Calculated properties

Measurements on BaS (cubic, Fm-3m) find an ionisation energy of 4.9 eV (298 K, photoelectric threshold). At the PBE0@PBE level, a (110) slab of rock-salt BaS (space group Fm-3m) (9.1 Å film) shows an ionization energy of 5.0 eV.
According to PBEsol, GaAl4P3Sb2 (space group R3m) has a lowest optical phonon at the zone centre (negative if imaginary) of 37.16 cm⁻¹.
According to LDA, a neutral vacancy on the germanium sublattice (V_Ge) (site 4 of 5) in Sn2Si3Ge5 (space group Cm) (30-atom cell, from the pure elements) (remark: doubtful: it includes the strain energy of another functional's geometry) has a defect formation energy of 2.7 eV.
According to MACE-MPA-0 (machine-learned potential), CoNiGeSi (space group P2_1) has a volume of 12 Å³/atom.